Formula; Symmetry; Functional; Volume [Å³ per atom]
Fr3As; P6_3/mmc; r²SCAN; 53